When S-for-Ru substitution at the CSL interface of RuAl(110) and TiN(111) (Ti-terminated) (energetically preferred site, 1.64 nm² of interface per solute atom, 13:21 surface cells matched at 11.3°, mismatch strain of 1.7% and -1.2% taken up by TiN) is calculated with r²SCAN (remark: an idealized interface, with no sites tried inside the TiN), the S solute Voronoi volume is 14.9 Å3.